Simulation summary

compound, space group, case, theory, remark, result, observed
Cu₂GaInO₄, "P3̄m1, no. 164", -, HSE06+D3(BJ)-ATM, -, calculated E_gap 1.81 eV, -
Si3C, R3m, -, DFT-PBE, -, volume 14.9 Å^3/atom, -
LiAgF₂, "I4₁/amd, no. 141", -, PET-MAD-S 1.6 (machine-learned potential), -, volume 12.1 Å^3/atom, -
Ca2BiH, P-6m2, at 6 GPa, HSE06@PBE, -, calculated minimum direct band gap 2.400 eV, -
SrAu₅, "P6/mmm, no. 191", -, DFT-PBE, -, softest optical mode frequency at q = 0 (negative if unstable) 39.50 cm^-1, -
Si₅C₃, "Cm, no. 8", (001) plane strained biaxially by -1.6%, GFN1-xTB (tight binding), -, E_strained − E_unstrained 6.337 meV atom⁻¹; avg. in-plane stress (+ = tension) -4.444 GPa, -
PdAg₃, "Cmmm, no. 65", -, DFT-PBEsol, -, density of states within about 0.2 eV of the Fermi energy 0.327 states/eV per atom, -
zinc-blende gallium(III) antimonide, "F4̄3m, no. 216", -, PBE+D3(BJ), doubtful: so small a gap may close between the k-points, calculated E_gap 0.05 eV, "band gap = 0.73 eV (zincblende, 300 K)"